Computed values

Crystal & Case & Method & Remark & Result \\
\hline
OH-terminated a-MoO$_{3}$ (4.1 OH/nm²) as a model for molybdenum native oxide & reaction Mo(C6H6)2 → Mo(C6H6)* + C6H6, in-plane cell area 1.46 nm², pressure of the gas 10 Pa & transition-state theory on r2SCAN+rVV10 & this method missed its lab check on sticking probabilities; a higher saddle may lie on the way; a lower path may exist; from a constrained structure, not a true saddle; its electronic state is in doubt; one patch of a glass that a learned potential made; other bonds change too; the path was followed in a higher electronic state; with estimated vibrations & log10 of the prefactor of the reaction from the adsorbed state in s⁻¹ (250 °C) 15.0; log10 of the rate constant of the reaction from the adsorbed state in s⁻¹ (250 °C) 3.1 \\
wurtzite CoO(0001) with 5.7 bridging OH per nm² (a model of cobalt's native oxide) & reaction O-H* + HfCp(NMe2)3 → O-Hf(C5H5)(NMe2)2* + HNMe2 (HfCp(NMe2)3 = (cyclopentadienyl)tris(dimethylamido)hafnium), 1.40 nm² cell, gas at 10 Pa & transition-state theory on HSE06-D3(BJ)//r2SCAN+rVV10 & r2SCAN+rVV10 missed its lab check on sticking probabilities; an upper limit; no saddle was found & log10 of the reaction probability per collision (250 °C) 0.0 \\
amorphous SiO$_{2}$ with a surface F density of 4.1 nm⁻² & reaction F* + Hf(MeCp)2Me(OMe) → OMe* + Hf(MeCp)2MeF (Hf(MeCp)2Me(OMe) = methoxo(methyl)bis(methylcyclopentadienyl)hafnium), simulation cell cross-section 1.45 nm² & r2SCAN+rVV10 & this method missed its lab check on barriers; a higher saddle may lie on the way; an unconfirmed saddle; one patch of a glass that a learned potential made; the slab has a lower form & transition-state energy (relative to the separated reactants) -0.26 eV \\
m-HfO$_{2}$($\bar{1}$11) with surface chlorine in both bridging (6.9 nm⁻²) and terminal (2.3 nm⁻²) positions & (cyclopentadienyl)tris(dimethylamido)hafnium adsorbed, simulation cell cross-section 1.31 nm² & r2SCAN+rVV10 & includes the strain of a crowded layer & shortest distance from the molecule's H to the surface's Cl 2.79 Å; net Bader charge of the adsorbed molecule 0.04 e \\
bare W(110) slab & reaction [C8H17O3P]H* + HfCl4 → [C8H17O3P]HfCl3* + HCl at a full inhibitor layer of octylphosphonic acid (bound by OctPO3H2 → PC8H18O3* + ½ H2; 5.4 per nm²), less one molecule per cell,, in-plane cell area 1.48 nm², pressure of the gas 10 Pa & transition-state theory on optB88-vdW//r2SCAN+rVV10 & not checked against measurements; from a constrained structure, not a true saddle; the final products' energy is unknown; the reference layer relaxed to a lower form; the top may be a constrained point on the way into the layer; with estimated vibrations & log10 of the net rate per site in s⁻¹, ignoring competing reactions (150 °C) -34.4; log10 of the net rate per site in s⁻¹, ignoring competing reactions (250 °C) -28.0; log10 of the net rate per site in s⁻¹, ignoring competing reactions (350 °C) -23.6 \\
TiN(111), with a full layer of O in the places of the next N, and H on one O in three & reaction O-H* + Hf(OtBu)4 → O-Hf(OtBu)3* + tBuOH (Hf(OtBu)4 = tetrakis(tert-butoxo)hafnium), 1.62 nm² cell, gas at 10 Pa & transition-state theory on r2SCAN+rVV10 & this method missed its lab check on sticking probabilities; a lower, reacted state exists; no saddle was found & log10 of the net rate per site in s⁻¹, ignoring competing reactions (150 °C) 4.1; log10 of the net rate per site in s⁻¹, ignoring competing reactions (250 °C) 4.0; log10 of the net rate per site in s⁻¹, ignoring competing reactions (350 °C) 3.7; log10 of the net rate per site in s⁻¹, ignoring competing reactions (450 °C) 2.2 \\
bare Cu(111) slab & dicarbonyl(cyclopentadienyl)cobalt adsorbed on a full inhibitor layer of acetylacetone (enol) (bound by Hacac → C5H7O2* + ½ H2; 2.7 per nm²), less one molecule per cell,, simulation cell cross-section 1.48 nm² & r2SCAN+rVV10 & not checked against measurements; the inhibitors move aside, over an unknown barrier & molecular adsorption energy (negative if bound) -1.25 eV \\
bare Co(0001) slab & reaction RuCpEt(CO)2 → C9H9O2Ru* + H* (by C-H scission; RuCpEt(CO)2 = dicarbonyl(cyclopentadienyl)(ethyl)ruthenium), simulation cell cross-section 0.84 nm² & rev-vdW-DF2//r2SCAN+rVV10 & not checked against measurements & reaction energy (from the separated reactants to the adsorbed products) -1.94 eV \\
bare Mo(110) slab & reaction C2H5O* → C2H4O + H* at a full inhibitor layer of ethanol (bound by EtOH → C2H5O* + ½ H2; 5.9 per nm²), simulation cell cross-section 1.54 nm² & RPBE//r2SCAN+rVV10 & r2SCAN+rVV10 missed its lab check on layers' densities and losses; the initial surface has a lower form & activation barrier 0.66 eV; reaction energy (to the adsorbed products) -0.02 eV; reaction energy (to the separated products) -0.13 eV \\
clean TiSi$_{2}$(001) with the C54 structure & reaction Hf(NMe2)4 → C8H23HfN4* + H* (by C-H scission; Hf(NMe2)4 = tetrakis(dimethylamido)hafnium) at a full inhibitor layer of 3-hexyne (bound by hexyne → C6H9* + H*; 2.6 per nm²), in-plane cell area 1.57 nm², pressure of the gas 10 Pa & transition-state theory on rev-vdW-DF2//r2SCAN+rVV10 & not checked against measurements; the slab has a lower form; with estimated vibrations & log10 of the rate constant of the reaction from the adsorbed state in s⁻¹ (250 °C) -5.9; log10 of the reaction probability per collision (250 °C) -20.9 \\
amorphous WO3 with 4.1 OH per nm² (a model of tungsten's native oxide), carrying the product of O-H* + Ru(EtCp)(dmpd) → O-Ru(EtCp)* + Hdmpd & reaction Ru(EtCp)* + H2 → RuH(EtCp)* + H* (with that H on an atom that held the fragment), in-plane cell area 1.46 nm², pressure of the gas 10 Pa & transition-state theory on rev-vdW-DF2//r2SCAN+rVV10 & not checked against measurements; one patch of a glass that a learned potential made; the adsorbed and transition states count from slightly different forms of the surface; the precursor's own reaction is doubtful; the product can fall back, so it assumes a further step that takes 1 s; the reference surface relaxed to a lower form & log10 of the net rate per site in s⁻¹, ignoring competing reactions (150 °C) -16.3; log10 of the net rate per site in s⁻¹, ignoring competing reactions (250 °C) -15.2; log10 of the net rate per site in s⁻¹, ignoring competing reactions (350 °C) -14.4; log10 of the net rate per site in s⁻¹, ignoring competing reactions (450 °C) -13.9 \\
AlN(0001), with NH2 on three in four of the top Al atoms and NH3 on the rest, carrying the product of Mo(MeCp)(CO)2(NO) → Mo(MeCp)(CO)(NO)* + CO & reaction Mo(MeCp)(CO)(NO)* + H2 → MoH(CO)(NO)* + MeCpH, simulation cell cross-section 1.00 nm² & optB88-vdW//r2SCAN+rVV10 & not checked against measurements; the polar slab has an unscreened field; the reference surface relaxed to a lower form & transition-state energy (relative to the separated reactants) 1.31 eV; reaction energy (from the separated reactants to the separated products) 1.82 eV \\
amorphous Si3N4 with 4.3 NH2 and 4.3 NH per nm² & reaction Si(NCO)4 → SiC4N4O4* (in which the surface's Si-N bond parts), 1.16 nm² cell & ωB97M-V//r2SCAN+rVV10 & r2SCAN+rVV10 missed its lab check on barriers; its edge-sharing tetrahedra may be unusually reactive; one patch of a glass that a learned potential made; the reference surface relaxed to a lower form; the slab has a lower form; the surface rearranged as it relaxed & transition-state energy (relative to the separated reactants) -0.19 eV \\
Cu$_{2}$O(100) slab with 5.6 bridge-bonded OH per nm² (native Cu oxide model) & reaction HfCl4 → HfCl3* + Cl* at a full inhibitor layer of bis(dimethylamino)dimethylsilane (bound by SiMe2(NMe2)2 + H* → SiC4H12N* + C2H7N; 1.4 per nm²), less one molecule per cell,, simulation cell cross-section 1.43 nm² & HSE06-D3(BJ)//r2SCAN+rVV10 & not checked against measurements; in the adsorbed product the ligand only bridges to the surface & reaction energy (from the separated reactants to the adsorbed products) -1.80 eV \\
bare Ru(0001) & reaction Ru(tmm)(CO)3 → Ru(tmm)(CO)2* + CO* (Ru(tmm)(CO)3 = tricarbonyl(trimethylenemethane)ruthenium) at a full inhibitor layer of (tert-butyl)(dimethylamino)dimethylsilane (bound by SiMe2(tBu)(NMe2) → SiC8H20N* + ½ H2; 1.9 per nm²), 1.57 nm² cell & r2SCAN+rVV10 & the inhibitors move aside, over an unknown barrier & reacting Ru-C distance at the transition state (shorter of two) 1.86 Å; reacting Ru-C distance at the transition state (longer of two) 2.52 Å; reacting Ru-Ru distance at the transition state 2.79 Å \\
bare Cu(111) versus hydroxylated rutile SnO2(110), with 4.7 terminal OH and 4.7 bridging OH per nm² & initial uptake of (cyclopentadienyl)tris(dimethylamido)hafnium with no inhibitor, precursor gas at 10 Pa & transition-state theory on rev-vdW-DF2//r2SCAN+rVV10 (no better than guessing on published processes) & this method missed its lab check on sticking probabilities; first steps on ideal surfaces, not a film's selectivity; this approach missed its lab check on selectivity; uptake on Cu(111) may be too high; uptake on SnO2 may be too high & log10 of the uptake rate on Cu(111) over that on SnO2 (150 °C) -1.6; log10 of the uptake rate on Cu(111) over that on SnO2 (250 °C) -2.5; log10 of the uptake rate on Cu(111) over that on SnO2 (350 °C) -3.0 \\